| crystal | case | functional | remark | result |
|---|---|---|---|---|
| dissociative electron ionisation of an isolated LuI2 molecule into LuI⁺, atomic iodine and 2 outgoing electrons | - | B2GP-PLYP-D3(BJ)//ωB97X-D3(BJ) | not checked against measurements | thermochemical threshold at 0 K 9.89 eV |
| cation-terminated In0.5Ga0.5As(001)/Al2O3 heterostructure | Al atom (bonded to 4 O at 1.73 to 1.96 Å; 2.2 Å from the defect's centre; 1.7 Å into the amorphous Al2O3 from the interface) at an O vacancy (charge +2; 3.3 Å into the amorphous Al2O3 from the interface) in a stack | r2SCAN ΔSCF on HSE06 geometries | atoms' shifts narrowly missed their lab check; one small model of the interface; the alloy is an ordered stand-in; the frozen core made Al's shifts 12% off in test molecules | change in the same atom's Al 2p binding energy on introducing the defect 0.91 eV |
| Br/Mo(111) adlayer system with atomic Br | in-plane cell area 1.2 nm² | rev-vdW-DF2 | lies above a mixture of thinner and denser layers in rev-vdW-DF2 | work function at an adsorbate density of 2.5 nm⁻² 4.37 eV; adsorbate Bader charge, averaged over the adlayer, at 2.5 adsorbates/nm² -0.54 e |
| clean Ru(0001) vs. amorphous SiO2 with 4.1 OH/nm² | initial uptake of RuO4 after the inhibitor butylphosphonic acid (100 Pa; a layer with a one-molecule gap in each cell wherever it stays), precursor partial pressure 10 Pa | transition-state theory on r2SCAN+rVV10 (no better than guessing on published processes) | this method missed its lab check on sticking probabilities; first steps on ideal surfaces, not a film's selectivity; one patch of a glass that a learned potential made; the slab has a lower form; this approach missed its lab check on selectivity; uptake on Ru(0001) is rough | log10[uptake rate on Ru(0001) / uptake rate on SiO2] at 150 °C 9.6; log10[uptake rate on Ru(0001) / uptake rate on SiO2] at 250 °C 8.5 |
| a-InGaO (In:Ga = 1:1) | O atom (neighbours Ga at 1.86 Å (which has 5 O), Ga at 1.88 Å (6 O), In at 2.07 Å (4 O); 3.52 Å from the defect) at an O vacancy (charge 0; the missing O was bonded to 1 In and 3 Ga; nearest metals In at 1.5 Å, Ga at 1.6 Å, Ga at 2.7 Å, Ga at 2.7 Å and Ga at 3.1 Å) | r2SCAN with a full core hole | such values missed their lab check; a learned potential made the glass; includes a lasting rearrangement of the glass | chemical shift of the O K absorption edge onset vs. the same atom with the defect absent 0.21 eV; centre-of-gravity shift of the O K-edge absorption spectrum with respect to the same atom in the defect-free cell 0.16 eV |
| Si0.5Ge0.5(100)-(2×1), with one F on each dimer atom | etch step (*Ge)2(*GeF)SiF + HF(g) → (*Ge)2SiF2 + *GeHF (HF breaking the Si-Ge dimer bond), site with one Si atom initially bonded to one F (1.59 Å) and three Ge (2.38, 2.39, 2.46 Å), 1.22 nm² surface cell | RPBE//r2SCAN+rVV10 | not checked against measurements; one random arrangement of the alloy | energy of adsorption before the reaction step (negative if bound) 0.00 eV; E(product) − E(separated reactants) -0.92 eV |
| amorphous MoO3 with an OH density of 4.1 nm⁻², as a model of native Mo oxide | reaction Ru(C6H6)(chd) → C12H13Ru* + H* (by C-H scission; Ru(C6H6)(chd) = (benzene)(1,3-cyclohexadiene)ruthenium), at a gas pressure of 10 Pa, in a 1.46 nm² simulation cell | transition-state theory on rev-vdW-DF2//r2SCAN+rVV10 | this method missed its lab check on sticking probabilities; a by-product's leaving isn't counted; a lower path may exist; an upper limit; its electronic state is in doubt; one patch of a glass that a learned potential made; the product can fall back, so it assumes a further step that takes 1 s; with estimated vibrations | log10 of the site-normalized net reaction rate in s⁻¹ at 150 °C, with competing channels neglected -9.3; log10 of the site-normalized net reaction rate in s⁻¹ at 250 °C, with competing channels neglected -9.5; log10 of the site-normalized net reaction rate in s⁻¹ at 350 °C, with competing channels neglected -10.3; log10 of the site-normalized net reaction rate in s⁻¹ at 450 °C, with competing channels neglected -11.0 |
| surface reaction H2(ad) → 2 H(ad) on Ru(0001) with coadsorbed cyclopentadienyl at 1.3 nm⁻² | in-plane cell area 1.59 nm² | r2SCAN+rVV10//rev-vdW-DF2 | not checked against measurements | reaction energy relative to isolated adsorbed species, without coadsorbate interactions -0.76 eV |
| SiMe3Cl adsorbed on fluorinated rutile TiO2(110), with 5.2 terminal F and 5.2 bridging F per nm² | undissociated, 0.87 molecules/nm² | r2SCAN+rVV10 | the surface is metastable, as it has a lower form | shortest non-bonded adsorbate Cl to surface Ti distance 4.07 Å |
| a-HfO2 (6.7 OH/nm²) | reaction OH* + Hthd → thd* + H2O (Hthd = 2,2,6,6-tetramethyl-3,5-heptanedione (enol)), A = 2.39 nm² per cell | rev-vdW-DF2//r2SCAN+rVV10 | not checked against measurements; one patch of a glass that a learned potential made | reaction energy to the adsorbed products, relative to the separated reactants -1.15 eV |
| monoclinic Hf0.5Zr0.5O2 (P21/c) | epitaxially strained to the (011) plane of the polar phase at -3% biaxial strain, in its own lowest-energy orientation, single Hf16Zr16O64 SQS | r2SCAN+rVV10 | - | V/N_cation 35.02 Å³; average in-plane stress (positive = tensile, negative = compressive) 1.1 GPa |
| oxygen vacancy near the a-HfO2/a-InGaZn4O7 interface | 0.1 Å into the amorphous InGaZn4O7 from interface 2, total charge +1, reaction: H in the O vacancy → the vacancy + H on a nearby anion | r2SCAN + harmonic transition-state theory | one path at one site in one model; only H's modes are counted; no tunnelling; not checked against measurements | factor by which the forward reaction is faster with hydrogen than with deuterium at 125 °C 2.0; factor by which the forward reaction is faster with hydrogen than with deuterium at 400 °C 1.6 |